Simulation summary

La3Rh2CuIn3 (P-62m), (10-10) surface, 13.0 Å film | DFT-PBEsol | surface energy 1.13 J/m²
Pd2Au2AgCu2 (C2/m), (001) surface, 5.9 Å film | optB88-vdW (remark: doubtful: it includes the strain energy of another functional's geometry) | surface energy 1.47 J/m²
Cd2ZnSeTe2 (Cm), (010) surface, 6.6 Å film | DFT-HSE06 | surface energy 0.28 J/m²
BaPt2GeBi (P21/m), (100) surface, 9.5 Å film | PET-OMAD-S (machine-learned potential) | surface energy 0.55 J/m²
ZrMoSi (100) surface (Pnma), 6.9 Å slab | DFT-r2SCAN | surface energy 3.01 J/m²
ordered Ta₀.₂₅Nb₀.₇₅Ru (110) surface (P4/mmm), 10.7 Å slab | HSE12s (remark: doubtful: it includes the strain energy of another functional's geometry) | surface energy 2.59 J/m²
Ti₄Ta₄W₃ (100) surface (C2/m), 14.4 Å slab | DFT-PBEsol | surface energy 2.23 J/m²
Zr₂RhAu₆ (001) surface (C2/m), 6.2 Å slab | DFT-PBEsol | surface energy 1.76 J/m²
SrCu₂In₅ (010) surface (C2/m), 7.8 Å slab | MACE-MPA-0 (machine-learned potential) | surface energy 0.61 J/m²
Sc₄GeO₈ (110) surface (C2/m), 8.9 Å slab | r²SCAN+D3(BJ) (remark: doubtful: it includes the strain energy of another functional's geometry) | surface energy 1.73 J/m²
TiNiCu₂ (001) surface (P4/nmm), 10.4 Å slab | DFT-HSE06 (remark: doubtful: it includes the strain energy of another functional's geometry) | surface energy 1.98 J/m²
NbRh4Al5 (P4/mmm), (110) surface, 4.2 Å film | HISS (remark: doubtful: it includes the strain energy of another functional's geometry) | surface energy 2.18 J/m²
Ti₄Ru (112̄0) surface (R3̄m), 6.6 Å slab | DFT-r2SCAN | surface energy 2.25 J/m²
CoPdAu₂Sn₄ (010) surface (C2/m), 4.1 Å slab | WC (remark: doubtful: it includes the strain energy of another functional's geometry) | surface energy 1.03 J/m²
CaAuInGa (100) surface (C2/m), 10.4 Å slab | BEEF-vdW (remark: doubtful: it includes the strain energy of another functional's geometry) | surface energy 0.69 J/m²
Fe₅Ga (010) surface (C2/m), 8.0 Å slab | DFT-r2SCAN | surface energy 2.22 J/m²
BaMg₂As₂ (100) surface (I4/mmm), 4.3 Å slab | DFT-HSE06 | surface energy 0.58 J/m²
CaNi₂In₂ (010) surface (C2/m), 6.0 Å slab | PET-OMat-S (machine-learned potential) | surface energy 0.93 J/m²
Mg₄PtSi₂ (112̄0) surface (R3̄m), 4.4 Å slab | PET-MAD-S 1.6 (machine-learned potential) | surface energy 0.91 J/m²
TiIr₂Ga (100) surface (I4/mmm), 8.1 Å slab | DFT-r2SCAN | surface energy 2.61 J/m²
Ba₄PBiO (100) surface (I4mm), 10.2 Å slab | HISS+SOC (remark: doubtful: it includes the strain energy of another functional's geometry) | surface energy 0.46 J/m²
Zr₅Zn (110) surface (P4/mmm), 8.9 Å slab | DFT-PBEsol | surface energy 1.65 J/m²
Ta3Ru2Al (P4/mmm), (110) surface, 4.2 Å film | DFT (LDA) (remark: doubtful: it includes the strain energy of another functional's geometry) | surface energy 2.49 J/m²
IrPt (100) surface (P4/nmm), 8.2 Å slab | DFT-HSE06 (remark: doubtful: it includes the strain energy of another functional's geometry) | surface energy 2.74 J/m²